Simulation summary

Crystal & System & Theory & Remark & Result \\
\hline
tetragonal (P42/nmc) ZrO2 with Al on 6.25% of the cation sites and compensating vacancies on 1.56% of the O sites & stress-free, one quasi-random Zr30Al2O63 cell & DFT (PBEsol) & not checked against measurements & shortest edge of the pseudocubic cell 5.053 Å; middle edge of the pseudocubic cell 5.053 Å; longest edge of the pseudocubic cell 5.170 Å \\
amorphous porous organosilicate (SiCOH) with a 2:3 molar ratio of methyl groups to silicon (Si$_{27}$C$_{18}$O$_{45}$H$_{54}$ structural model) & reaction Si-O + HF → Si-F + H-O of one molecule with one Si-O bond, at one 1.63 Å bond picked as typical, with the attacked Si bonded to 3 O and 1 C, and the leaving O to 2 Si at an angle of 133° to the bond, at the transition state & r2SCAN+rVV10 & the glass is a bond-switching model & imaginary wavenumber with the rest of the glass held still 320 cm-1; distance from the attacked Si to the leaving O 1.78 Å; distance from the attacked Si to the molecule's F 1.98 Å; distance from the molecule's F to the transferred H 1.32 Å; distance from the leaving O to the transferred H 1.08 Å \\
fluorinated bixbyite In$_{2}$O$_{3}$(111) with 3.4 F/nm² & reaction In* + 3 F* + 3 CH3OH(g) → In vacancy + In(OCH3)3(g) + 3 HF(g) at a top In atom (originally bonded to 3 O and 3 F), 1.78 nm² cell & r2SCAN+rVV10 & this method missed its lab check on which materials etch & overall reaction energy per atom removed 7.71 eV \\
gaseous TiOBr & name: bromooxotitanium & CCSD(T)//ωB97X-D3(BJ) & not checked against measurements & vertical ionization energy 8.29 eV; adiabatic ionization energy 7.80 eV; vertical electron affinity 1.44 eV; adiabatic electron affinity 1.59 eV; anion vertical detachment energy 1.62 eV \\